{"formula": "Hf3ZrO8", "sg": "Pmm2", "xc": "PBEsol", "longest Zr bond length in the first coordination shell [angstrom]": 2.070}
{"formula": "orthorhombic Pb2ZrTiO6", "sg": "#38", "case": "uniaxial strain ε = +2% along [100]", "xc": "LDA", "longest Zr bond length in the first coordination shell [angstrom]": 2.236, "average lateral strain [%]": -0.638}
{"formula": "orthorhombic ZnZr2NiIn", "sg": "#65", "xc": "PBE", "longest Zr bond length in the first coordination shell [angstrom]": 2.850}
{"formula": "orthorhombic ZrSi2", "sg": "#70", "case": "+3% biaxial strain parallel to (001)", "xc": "PBEsol", "longest Zr bond length in the first coordination shell [angstrom]": 3.051, "relative change in the (001) interplanar spacing [%]": -1.071}